Relaxed structures from a DFT study of In on B's site at the B core of the 30° Shockley partial in BP (F-43m)

They can include metastable forms and reference structures, such as a clean host or a free molecule. Learned potentials proposed many of the starting structures, and made any amorphous part.

The defect in the dipole's cell (B287InP288), relaxed in r2SCAN:
576
Lattice="17.1489 -15.7539 0.7958 16.2748 15.7539 -0.6512 0 0 12.8304" pbc="T T T"
B 10 5.545 -0.212
P 10.001 7.532 -0.245
B 11.874 8.18 -0.155
B 22.991 8.191 -0.191
P 13.767 4.905 -0.1
P 19.332 4.908 -0.078
B 15.622 5.557 -0.079
B 21.169 5.571 -0.119
P 15.606 7.52 -0.092
P 21.152 7.525 -0.13
B 17.459 8.174 -0.088
P 17.465 10.137 -0.067
P 11.891 10.155 -0.136
B 13.771 10.787 -0.07
B 19.315 10.79 -0.084
P 17.54 2.287 -0.01
B 13.814 2.942 -0.046
B 19.374 2.948 -0.034
P 13.823 12.747 -0.01
P 19.342 12.753 -0.033
B 15.698 13.427 0.017
P 10.332 -0.366 0.149
P 15.786 -0.333 0.089
B 12.123 0.314 0.078
B 17.614 0.324 0.069
B 10.364 -2.341 0.246
B 21.464 -2.282 0.215
P 23.408 -5.559 0.364
B 8.574 -5.021 0.383
P 8.577 -3.112 0.378
P 25.266 -2.887 0.413
P 6.716 -5.627 0.473
B 25.275 -4.883 0.451
B 4.905 -2.347 0.575
P 4.96 -0.352 0.706
B 27.165 -2.311 0.77
B 3.181 0.333 0.79
P 33.015 -0.337 0.957
B 31.216 0.328 0.992
P 3.365 2.311 0.96
B 5.263 2.952 1.034
P 5.302 4.922 1.104
B 27.576 3.109 1.293
P 27.598 5.027 1.302
B 7.184 5.549 1.259
B 9.065 8.204 1.326
P 27.144 -0.407 1.41
P 9.142 2.24 1.433
P 25.76 2.396 1.447
P 10.959 4.897 1.426
B 23.93 5.609 1.382
P 23.919 7.551 1.386
B 10.999 2.927 1.492
B 22.137 2.966 1.513
P 16.557 4.903 1.535
P 22.102 4.926 1.472
B 12.822 5.556 1.484
B 18.402 5.559 1.525
P 12.812 7.525 1.466
P 18.384 7.519 1.512
B 14.677 8.172 1.509
B 20.228 8.173 1.485
P 14.691 10.136 1.532
P 20.229 10.128 1.501
B 16.551 10.794 1.548
P 7.673 -0.54 1.601
B 20.396 0.332 1.647
P 14.759 2.285 1.583
P 20.312 2.296 1.57
B 16.602 2.941 1.581
P 16.596 12.76 1.606
B 18.453 13.423 1.599
P 13.021 -0.342 1.715
P 18.566 -0.329 1.676
P 24.021 -0.278 1.704
B 9.383 0.292 1.719
B 14.85 0.323 1.683
P 14.979 -13.427 1.759
B 16.832 -12.765 1.752
P 16.871 -10.798 1.811
B 18.73 -10.151 1.828
B 15.035 -7.519 1.849
P 15.017 -5.563 1.837
B 16.862 -4.909 1.826
P 16.817 -2.948 1.779
B 13.108 -2.304 1.792
B 18.659 -2.293 1.776
B 13.186 -10.119 1.866
P 13.189 -8.17 1.88
P 18.743 -8.183 1.851
B 20.605 -7.535 1.892
P 20.595 -5.565 1.875
B 11.315 -4.934 1.891
B 22.454 -4.905 1.934
P 11.285 -2.977 1.852
P 22.416 -2.933 1.871
B 24.263 -2.237 1.93
P 24.348 -8.215 2.032
B 9.491 -7.553 1.977
P 9.485 -5.614 1.98
B 7.647 -2.435 1.968
P 26.228 -5.561 2.1
B 5.796 -4.98 2.098
P 5.809 -3.036 2.13
B 25.661 0.55 2.141
B 28.119 -4.95 2.261
P 28.151 -2.987 2.332
B 6.03 0.296 2.281
B 30.049 -2.326 2.386
P 2.288 -0.344 2.385
B 0.485 0.332 2.434
P 30.227 -0.342 2.55
P 6.213 2.259 2.63
B 28.438 0.331 2.697
P 28.502 2.342 2.796
B 8.129 2.866 2.944
P 8.13 4.867 2.906
B 26.682 5.658 2.912
B 24.828 3.128 3.003
P 24.83 5.029 2.988
B 10.003 5.543 2.995
P 10.002 7.531 2.964
B 22.996 8.185 3.016
P 11.958 2.274 3.143
P 23.043 2.337 3.129
P 13.766 4.901 3.108
P 19.335 4.908 3.128
B 15.621 5.555 3.129
B 21.173 5.57 3.087
P 15.607 7.518 3.116
P 21.154 7.525 3.076
B 11.876 8.175 3.058
B 17.46 8.173 3.12
P 11.892 10.148 3.078
P 17.47 10.137 3.14
B 13.765 10.799 3.134
B 19.323 10.791 3.123
B 23.046 0.353 3.249
P 17.544 2.288 3.196
B 13.81 2.938 3.164
B 19.378 2.947 3.172
P 13.807 12.769 3.196
P 19.36 12.756 3.172
B 15.682 13.427 3.222
P 17.735 -13.435 3.344
P 15.8 -0.332 3.292
P 21.271 -0.318 3.298
B 12.064 0.313 3.306
B 17.63 0.325 3.272
B 14.071 -12.761 3.392
B 19.604 -12.773 3.368
P 14.099 -10.796 3.444
P 19.651 -10.808 3.432
B 15.949 -10.144 3.425
P 15.957 -8.181 3.448
P 17.795 -5.567 3.439
B 14.086 -4.913 3.441
P 14.045 -2.955 3.397
P 19.6 -2.951 3.407
B 15.878 -2.294 3.371
B 21.442 -2.282 3.429
P 10.231 -0.373 3.378
B 21.523 -10.165 3.492
P 21.542 -8.19 3.512
B 12.261 -7.524 3.496
B 17.81 -7.53 3.451
P 12.249 -5.574 3.485
B 19.646 -4.915 3.459
B 10.349 -2.327 3.458
P 10.415 -8.172 3.566
B 23.412 -7.54 3.602
P 23.415 -5.552 3.57
B 8.549 -4.956 3.597
P 8.537 -2.996 3.593
P 25.295 -2.874 3.612
P 6.714 -5.621 3.68
B 25.289 -4.874 3.656
B 4.94 -2.35 3.781
B 27.229 -2.268 3.926
P 5.087 -0.372 3.891
B 3.262 0.321 3.971
B 25.759 0.546 3.967
P 27.463 -0.287 4.243
P 32.947 -0.338 4.151
B 31.121 0.33 4.194
P 3.38 2.303 4.16
B 5.272 2.943 4.231
P 5.308 4.918 4.307
B 27.604 3.043 4.425
P 25.776 2.412 4.511
P 27.616 4.983 4.47
B 7.187 5.547 4.463
B 9.065 8.206 4.533
P 9.117 2.23 4.649
P 10.955 4.891 4.635
B 23.92 5.624 4.617
P 23.915 7.561 4.612
B 10.987 2.918 4.701
B 22.123 2.973 4.733
P 16.558 4.902 4.741
P 22.094 4.932 4.69
B 12.821 5.548 4.692
B 18.402 5.558 4.731
P 12.813 7.515 4.672
P 18.383 7.517 4.719
B 14.676 8.172 4.713
B 20.227 8.171 4.692
P 14.691 10.139 4.733
P 20.227 10.124 4.71
P 24.144 -0.27 4.791
P 14.762 2.286 4.788
P 20.301 2.298 4.788
B 16.603 2.941 4.788
B 16.552 10.795 4.752
P 16.595 12.761 4.805
B 18.454 13.422 4.797
P 13.039 -0.34 4.904
P 18.546 -0.33 4.904
B 14.86 0.323 4.878
B 20.361 0.332 4.883
P 14.961 -13.435 4.971
B 16.821 -12.771 4.962
P 16.863 -10.806 5.019
B 18.725 -10.152 5.036
P 15.015 -5.567 5.046
B 16.858 -4.913 5.034
P 16.812 -2.951 4.989
B 13.111 -2.303 4.994
B 18.651 -2.294 4.988
B 9.276 0.28 4.988
B 13.184 -10.132 5.066
P 13.187 -8.179 5.085
P 18.741 -8.185 5.059
B 15.031 -7.526 5.056
B 20.604 -7.534 5.099
P 20.596 -5.562 5.082
B 11.317 -4.932 5.094
B 22.459 -4.899 5.138
P 11.289 -2.976 5.053
P 22.428 -2.923 5.07
B 24.292 -2.228 5.117
P 24.35 -8.215 5.238
B 9.488 -7.545 5.178
P 9.485 -5.61 5.172
P 26.225 -5.555 5.306
B 5.791 -4.985 5.311
B 7.622 -2.427 5.265
P 5.798 -3.044 5.356
B 28.108 -4.93 5.462
P 28.141 -2.951 5.531
B 30.037 -2.313 5.605
P 2.3 -0.345 5.557
B 0.48 0.329 5.605
B 5.922 0.315 5.552
P 7.617 -0.536 5.668
P 30.16 -0.326 5.788
B 28.316 0.369 5.872
P 6.191 2.272 5.852
P 28.465 2.346 5.999
P 8.126 4.871 6.116
B 26.695 5.618 6.099
B 8.12 2.875 6.155
B 24.882 2.994 6.187
P 24.858 4.955 6.184
B 10.001 5.543 6.202
P 10.002 7.529 6.168
B 22.987 8.195 6.227
P 11.967 2.276 6.347
P 23.068 2.319 6.323
P 13.768 4.903 6.316
P 19.329 4.91 6.338
B 15.622 5.556 6.336
B 21.165 5.574 6.298
P 15.607 7.518 6.321
P 21.15 7.528 6.286
B 11.877 8.172 6.256
B 17.46 8.173 6.327
P 11.894 10.141 6.269
P 17.467 10.135 6.347
B 13.768 10.796 6.335
B 19.317 10.788 6.33
B 23.189 0.356 6.407
P 17.537 2.287 6.407
B 13.815 2.941 6.371
B 19.369 2.95 6.383
P 13.814 12.765 6.396
P 19.344 12.751 6.379
B 15.69 13.426 6.424
P 17.736 -13.439 6.544
P 15.782 -0.333 6.506
P 21.349 -0.318 6.475
B 12.125 0.315 6.494
B 17.607 0.324 6.487
B 14.051 -12.767 6.6
B 19.607 -12.779 6.568
P 19.651 -10.812 6.635
B 15.944 -10.149 6.632
P 17.796 -5.567 6.646
B 14.081 -4.916 6.649
P 14.04 -2.956 6.606
P 19.606 -2.947 6.61
B 15.872 -2.296 6.581
B 21.454 -2.282 6.629
P 10.333 -0.365 6.564
P 14.091 -10.802 6.652
B 21.524 -10.17 6.696
P 15.955 -8.185 6.654
P 21.541 -8.194 6.717
B 12.259 -7.532 6.701
B 17.808 -7.532 6.658
P 12.243 -5.577 6.692
B 19.649 -4.913 6.665
B 10.364 -2.34 6.662
P 10.415 -8.187 6.763
B 23.411 -7.543 6.808
P 23.411 -5.554 6.776
B 8.572 -5.015 6.799
P 8.576 -3.108 6.794
P 25.282 -2.869 6.816
P 6.715 -5.624 6.889
B 25.282 -4.874 6.862
B 4.907 -2.348 6.988
B 27.202 -2.262 7.125
P 4.966 -0.353 7.115
B 3.19 0.332 7.195
P 32.974 -0.34 7.336
P 27.351 -0.275 7.445
B 31.156 0.328 7.378
P 3.366 2.31 7.373
B 5.264 2.951 7.448
P 5.302 4.92 7.518
B 27.592 3.031 7.654
P 27.613 4.976 7.68
B 7.184 5.547 7.672
B 9.064 8.199 7.737
P 9.142 2.24 7.848
P 25.753 2.417 7.816
P 10.96 4.898 7.841
B 23.925 5.618 7.8
P 23.917 7.557 7.804
B 11 2.928 7.907
B 22.134 2.97 7.929
P 22.098 4.929 7.888
B 12.822 5.556 7.9
B 18.401 5.56 7.942
P 12.812 7.525 7.88
P 18.383 7.519 7.929
B 14.677 8.172 7.919
B 20.228 8.174 7.902
P 14.691 10.135 7.938
P 20.229 10.128 7.917
P 7.675 -0.539 8.017
P 14.759 2.285 8
P 20.309 2.297 7.987
B 16.601 2.942 7.998
P 16.556 4.904 7.951
B 16.552 10.795 7.959
P 16.596 12.76 8.013
B 18.453 13.423 8.008
P 13.021 -0.342 8.132
P 18.562 -0.33 8.093
P 24.047 -0.279 8.072
B 9.384 0.293 8.134
B 14.85 0.323 8.101
B 20.388 0.332 8.063
P 14.968 -13.438 8.171
B 16.824 -12.772 8.163
P 16.865 -10.807 8.224
B 18.726 -10.155 8.241
B 16.86 -4.913 8.241
P 16.816 -2.951 8.195
B 13.108 -2.303 8.207
B 18.657 -2.294 8.192
B 13.182 -10.135 8.274
P 13.186 -8.181 8.291
P 18.74 -8.188 8.265
B 15.031 -7.527 8.262
B 20.602 -7.538 8.306
P 15.015 -5.568 8.251
P 20.593 -5.567 8.288
B 11.315 -4.933 8.305
B 22.453 -4.908 8.345
P 11.285 -2.975 8.267
P 22.415 -2.933 8.276
B 24.265 -2.243 8.328
B 25.725 0.558 8.327
P 24.347 -8.218 8.446
B 9.488 -7.546 8.386
P 9.484 -5.61 8.393
B 7.646 -2.433 8.384
P 26.224 -5.569 8.506
B 5.795 -4.979 8.515
P 5.809 -3.035 8.546
B 28.114 -4.955 8.647
P 28.149 -3 8.695
B 6.03 0.297 8.695
B 30.05 -2.333 8.805
P 2.291 -0.343 8.777
B 0.489 0.332 8.812
P 30.24 -0.348 8.959
B 28.45 0.315 8.97
P 6.213 2.26 9.045
P 28.504 2.325 9.2
P 8.129 4.868 9.322
B 26.686 5.652 9.291
B 8.129 2.867 9.359
B 24.841 3.117 9.402
P 24.836 5.022 9.396
B 10.002 5.544 9.41
P 10.001 7.533 9.378
B 22.996 8.185 9.435
P 23.054 2.334 9.534
P 13.765 4.903 9.524
P 19.335 4.908 9.545
B 15.62 5.557 9.545
B 21.174 5.571 9.504
P 15.606 7.52 9.53
P 21.154 7.526 9.493
B 11.873 8.183 9.47
B 17.459 8.175 9.535
P 11.888 10.16 9.485
B 13.77 10.787 9.54
B 19.321 10.793 9.538
B 23.075 0.352 9.63
P 11.957 2.275 9.559
P 17.545 2.288 9.613
B 13.809 2.939 9.58
B 19.379 2.947 9.589
P 17.468 10.139 9.555
P 13.822 12.745 9.598
P 19.358 12.758 9.585
B 15.691 13.428 9.629
P 15.801 -0.332 9.709
P 21.289 -0.318 9.698
B 12.064 0.314 9.723
B 17.632 0.325 9.69
P 17.734 -13.436 9.753
B 14.07 -12.766 9.802
B 19.602 -12.774 9.78
P 19.649 -10.81 9.845
B 15.948 -10.146 9.838
P 14.046 -2.955 9.812
P 19.605 -2.95 9.82
B 15.879 -2.295 9.787
B 21.449 -2.282 9.839
P 10.231 -0.372 9.794
P 14.097 -10.799 9.856
B 21.521 -10.169 9.906
P 15.957 -8.183 9.861
P 21.538 -8.196 9.926
B 12.262 -7.526 9.905
B 17.81 -7.531 9.865
P 12.249 -5.575 9.897
P 17.796 -5.567 9.853
B 14.086 -4.914 9.855
B 19.648 -4.915 9.873
B 10.348 -2.327 9.873
P 10.417 -8.177 9.961
B 23.406 -7.55 10.016
P 23.405 -5.569 9.983
B 8.549 -4.956 10.011
P 8.537 -2.996 10.009
P 25.268 -2.926 10.003
P 6.713 -5.621 10.098
B 25.271 -4.905 10.064
B 4.938 -2.349 10.196
B 25.756 0.525 10.199
B 27.182 -2.381 10.255
P 27.353 -0.466 10.326
P 5.082 -0.371 10.303
B 3.255 0.323 10.379
P 32.995 -0.334 10.531
B 31.196 0.336 10.567
P 3.377 2.304 10.573
B 5.27 2.943 10.646
P 5.306 4.917 10.721
B 27.606 3.094 10.812
P 25.807 2.377 10.893
P 27.608 5.017 10.854
B 7.186 5.546 10.879
B 9.064 8.205 10.949
B 23.931 5.61 11.032
P 23.92 7.551 11.027
P 9.116 2.231 11.065
B 10.987 2.919 11.117
B 22.135 2.968 11.145
P 10.953 4.893 11.05
P 22.101 4.927 11.104
B 12.819 5.553 11.107
B 18.402 5.559 11.147
P 12.81 7.524 11.088
P 18.383 7.518 11.135
B 14.676 8.172 11.129
B 20.227 8.172 11.108
P 14.691 10.137 11.149
P 20.226 10.125 11.126
P 24.169 -0.278 11.166
P 14.762 2.286 11.204
P 20.31 2.296 11.202
B 16.603 2.942 11.203
P 16.558 4.904 11.157
B 16.551 10.797 11.167
P 16.596 12.765 11.221
B 18.455 13.424 11.213
P 13.039 -0.341 11.319
P 18.559 -0.33 11.317
B 14.861 0.323 11.294
B 20.382 0.331 11.293
P 14.969 -13.426 11.385
B 16.825 -12.764 11.376
P 16.869 -10.797 11.433
B 18.729 -10.149 11.449
B 16.861 -4.91 11.449
P 16.817 -2.949 11.404
B 13.112 -2.304 11.409
B 18.658 -2.293 11.402
B 9.274 0.281 11.403
B 13.19 -10.122 11.476
P 13.19 -8.171 11.497
P 18.743 -8.181 11.474
B 15.036 -7.52 11.47
B 20.605 -7.533 11.514
P 15.017 -5.563 11.459
P 20.598 -5.562 11.497
B 11.317 -4.935 11.507
P 11.289 -2.977 11.467
P 22.434 -2.925 11.483
B 24.302 -2.239 11.519
B 9.492 -7.554 11.585
P 9.487 -5.616 11.583
B 22.461 -4.903 11.552
P 24.347 -8.217 11.654
P 26.221 -5.558 11.722
B 5.79 -4.984 11.727
B 7.621 -2.427 11.681
P 5.796 -3.043 11.772
B 28.104 -4.919 11.88
P 28.125 -2.935 11.932
B 30.081 -2.358 12.009
P 2.304 -0.342 11.974
B 0.488 0.333 12.022
B 5.915 0.314 11.969
P 7.613 -0.536 12.083
P 30.465 -0.432 12.175
In 28.226 0.356 12.326
P 6.188 2.272 12.267
P 28.502 2.678 12.457
P 8.125 4.872 12.532
B 26.697 5.623 12.514
B 8.119 2.876 12.571
B 24.905 2.947 12.606
P 24.873 4.93 12.6
P 23.08 2.312 12.737
B 23.222 0.359 12.821
P 11.967 2.276 12.762
P 21.371 -0.319 12.889
P 17.739 -13.436 12.959
B 19.608 -12.777 12.984
B 14.109 -12.687 13.023
B 15.969 -10.112 13.048
P 14.041 -2.955 13.021
P 19.613 -2.943 13.026
B 15.875 -2.295 12.995
P 19.652 -10.811 13.051
P 14.131 -10.748 13.068
B 21.524 -10.17 13.112
P 15.97 -8.162 13.07
P 21.54 -8.194 13.133
B 12.26 -7.531 13.116
B 17.819 -7.518 13.074
P 12.244 -5.577 13.107
P 17.803 -5.558 13.061
B 14.083 -4.915 13.064
B 19.655 -4.907 13.081
P 10.415 -8.186 13.177
B 23.409 -7.545 13.225
